Calculated properties

1. NbSi2 [P6222], dissolved Na, rich limits set by the pure elements or spontaneous vacancies, ignoring other compounds: optB86b-vdW on r2SCAN geometries (remark: not checked against measurements) equilibrium E$_a$ for interstitial diffusion from the ground-state site, Nb-rich 4.21 eV, equilibrium E$_a$ for interstitial diffusion from the ground-state site, Si-rich 4.21 eV
2. cubic Mo$_3$Si [Pm$\bar{3}$n], Fe solute, chemical-potential range limited by precipitation of the pure elements or by vacancies forming spontaneously, without other compounds as competing phases: DFT-r2SCAN (remark: not checked against measurements) equilibrium E$_a$ for interstitial diffusion from the ground-state site, Mo-rich 5.86 eV, equilibrium E$_a$ for interstitial diffusion from the ground-state site, Si-rich 5.57 eV
3. orthorhombic IrSi [Pnma], Ag solute, chemical-potential range limited by precipitation of the pure elements or by vacancies forming spontaneously, without other compounds as competing phases: DFT-r2SCAN (remark: not checked against measurements) equilibrium E$_a$ for interstitial diffusion from the ground-state site, Ir-rich 2.95 eV, equilibrium E$_a$ for interstitial diffusion from the ground-state site, Si-rich 4.42 eV
4. trigonal Nb$_2$N [P$\bar{3}$1m], Zn solute, chemical-potential range limited by precipitation of the pure elements or by vacancies forming spontaneously, without other compounds as competing phases: PBEsol on r2SCAN geometries (remark: not checked against measurements) equilibrium E$_a$ for interstitial diffusion from the ground-state site, Nb-rich 3.68 eV, equilibrium E$_a$ for interstitial diffusion from the ground-state site, N-rich 5.29 eV
5. orthorhombic TiSi [Pnma], Ta solute, chemical-potential range limited by precipitation of the pure elements or by vacancies forming spontaneously, without other compounds as competing phases: optB86b-vdW on r2SCAN geometries (remark: not checked against measurements) equilibrium E$_a$ for interstitial diffusion from the ground-state site, Ti-rich 6.47 eV, equilibrium E$_a$ for interstitial diffusion from the ground-state site, Si-rich 8.02 eV
6. trigonal Ta$_2$N [P$\bar{3}$1m], Mg solute, chemical-potential range limited by precipitation of the pure elements or by vacancies forming spontaneously, without other compounds as competing phases: optB86b-vdW on r2SCAN geometries (remark: not checked against measurements) equilibrium E$_a$ for interstitial diffusion from the ground-state site, Ta-rich 7.85 eV, equilibrium E$_a$ for interstitial diffusion from the ground-state site, N-rich 9.40 eV
7. hexagonal MoP [P$\bar{6}$m2], Ti solute, chemical-potential range limited by precipitation of the pure elements or by vacancies forming spontaneously, without other compounds as competing phases: optB86b-vdW on r2SCAN geometries (remark: not checked against measurements) equilibrium E$_a$ for interstitial diffusion from the ground-state site, Mo-rich 7.19 eV, equilibrium E$_a$ for interstitial diffusion from the ground-state site, P-rich 8.56 eV
8. hexagonal TaN [P$\bar{6}$2m], Sn solute, chemical-potential range limited by precipitation of the pure elements or by vacancies forming spontaneously, without other compounds as competing phases: optB86b-vdW on r2SCAN geometries (remark: not checked against measurements; may not be converged with the cell's size; this route is in doubt) equilibrium E$_a$ for interstitial diffusion from the ground-state site, Ta-rich 10.30 eV, equilibrium E$_a$ for interstitial diffusion from the ground-state site, N-rich 12.98 eV
9. trigonal V$_2$N [P$\bar{3}$1m], Rh solute, chemical-potential range limited by precipitation of the pure elements or by vacancies forming spontaneously, without other compounds as competing phases: DFT-r2SCAN (remark: not checked against measurements) equilibrium E$_a$ for interstitial diffusion from the ground-state site, V-rich 4.16 eV, equilibrium E$_a$ for interstitial diffusion from the ground-state site, N-rich 5.80 eV
10. hexagonal VN [P$\bar{6}$m2], Ta solute, chemical-potential range limited by precipitation of the pure elements or by vacancies forming spontaneously, without other compounds as competing phases: optB86b-vdW on r2SCAN geometries (remark: not checked against measurements; this route is in doubt) equilibrium E$_a$ for interstitial diffusion from the ground-state site, V-rich 12.42 eV, equilibrium E$_a$ for interstitial diffusion from the ground-state site, N-rich 15.15 eV
11. orthorhombic MoN [Pnma], Ir solute, chemical-potential range limited by precipitation of the pure elements or by vacancies forming spontaneously, without other compounds as competing phases: RPBE on r2SCAN geometries (remark: not checked against measurements; the perfect host can distort, which makes this less sure; this route is in doubt) equilibrium E$_a$ for interstitial diffusion from the ground-state site, Mo-rich 6.59 eV, equilibrium E$_a$ for interstitial diffusion from the ground-state site, N-rich 7.03 eV
12. cubic ZrC [Fm$\bar{3}$m], Cr solute, chemical-potential range limited by precipitation of the pure elements or by vacancies forming spontaneously, without other compounds as competing phases: RPBE on r2SCAN geometries (remark: not checked against measurements) equilibrium E$_a$ for interstitial diffusion from the ground-state site, Zr-rich 4.76 eV, equilibrium E$_a$ for interstitial diffusion from the ground-state site, C-rich 5.63 eV
13. cubic Nb [Im$\bar{3}$m], Be solute: PBEsol on r2SCAN geometries (remark: the same calculation in r2SCAN missed its lab check) activation energy for interstitial diffusion at equilibrium, referenced to the most stable site 1.84 eV
14. ZrSi2 [Cmcm], dissolved Ni, rich limits set by the pure elements or spontaneous vacancies, ignoring other compounds: RPBE on r2SCAN geometries (remark: not checked against measurements) equilibrium E$_a$ for interstitial diffusion from the ground-state site, Zr-rich 2.90 eV, equilibrium E$_a$ for interstitial diffusion from the ground-state site, Si-rich 2.88 eV
15. cubic NiSi$_2$ [Fm$\bar{3}$m], In solute, chemical-potential range limited by precipitation of the pure elements or by vacancies forming spontaneously, without other compounds as competing phases: DFT-r2SCAN (remark: not checked against measurements) equilibrium E$_a$ for interstitial diffusion from the ground-state site, Ni-rich 6.99 eV, equilibrium E$_a$ for interstitial diffusion from the ground-state site, Si-rich 6.82 eV
16. orthorhombic Ni$_2$Si [Pnma], Ti solute, chemical-potential range limited by precipitation of the pure elements or by vacancies forming spontaneously, without other compounds as competing phases: PBEsol on r2SCAN geometries (remark: not checked against measurements; this route is in doubt) equilibrium E$_a$ for interstitial diffusion from the ground-state site, Ni-rich 5.57 eV, equilibrium E$_a$ for interstitial diffusion from the ground-state site, Si-rich 4.98 eV